DFT results

| compound | space group | system | functional | result |
|---|---|---|---|---|
| NaNdS2 | R-3m | P on S's site | the study of a defect (r2SCAN+rVV10, against HSE06's band edges, with one trapped carrier's self-interaction removed) | defect formation energy at mid-gap under the most favorable growth conditions 1.35 eV |
| VW | Fd-3m | - | r2SCAN | theoretical density 13.38 g/cm3; energy above the lowest-energy combination of other phases 1 meV/atom; cohesive energy E_c 6.40 eV atom⁻¹; electronic DOS g(E_F) 0.96 per eV per atom |
| Nb3Pd2Se2S4 | R3m | no spin | r2SCAN | theoretical density 6.22 g/cm3; cohesive energy E_c 4.98 eV atom⁻¹; electronic DOS g(E_F) 0.76 per eV per atom |
| Zr3Ta6PbSnC7 | P3m1, no. 156 | - | r2SCAN | enthalpy of formation -0.7 eV atom⁻¹ |
| Cu2W4O13 | Cc, no. 9 | - | r2SCAN | total magnetic moment per atom 0.0 μB per atom |
| Ni3As4O8 | P-421c, no. 114 | - | r2SCAN+U | shear modulus G 58 GPa; elastic modulus (E) 147 GPa |
| Na2Si3O7 (disodium trisilicate) | Cmc21, no. 36 | - | r2SCAN | theoretical density 2.44 g/cm3; energy above the lowest-energy combination of other phases 6 meV/atom; cohesive energy E_c 5.80 eV atom⁻¹ |
| Lu2Sc2O4(OH)2Se | R-3m, no. 166 | - | G0W0 with spin-orbit coupling | calculated band gap 3.0 eV |
| YScSi | I4/mmm, no. 139 | - | r2SCAN | theoretical density 3.91 g/cm3; energy above the lowest-energy combination of other phases -26 meV/atom; cohesive energy E_c 5.01 eV atom⁻¹; electronic DOS g(E_F) 0.54 per eV per atom |
| CsNbOF4 | C2, no. 5 | - | a fit to the RPA's screening (on r2SCAN's bands) | inverse screening length 1.34 Å⁻¹ |
| ZrNiGe | P-62m, no. 189 | (10-10) facet, nonmagnetic calculation | r2SCAN+rVV10 | surface energy per unit area 2.3 J/m^2 |
| TaRe2C2 | P63/mmc, no. 194 | face: (0 0 1), rich: C | r2SCAN | E_surf of the energetically preferred (001) termination in the C-rich limit 3.53 J/m^2 |